{"formula": "solid C8H20O2Si (SMILES CC(C)(C)[Si](O)(O)C(C)(C)C)", "case": "molecular solid, C2/c, 8 f.u. per primitive cell", "xc": "rev-vdW-DF2", "average Si-O bond distance [Å]": 1.672, "average Si-C bond distance [Å]": 1.900, "shortest non-bonded O...H distance between molecules [Å]": 1.65, "shortest non-bonded Si...H distance between molecules [Å]": 2.92, "smallest intermolecular H–H separation [Å]": 1.98}